Simulation summary

formula, symmetry, functional, transparency bandwidth above the lowest plasmon energy [eV], hyperbolic bandwidth [eV], chroma in the L*a*b* color space, CIE 1976 lightness (L*), CIELAB a*, b* component in CIE L*a*b* color space
K2Cu3US5, Cmcm, r2SCAN+rVV10, 0.57, 0.37, 6, 55, 0.00, 6